Calculated properties

- Sc26CdN27 (Fm-3m): GGA-PBEsol DOS within ~0.4 eV of EF 0.133 states/eV per atom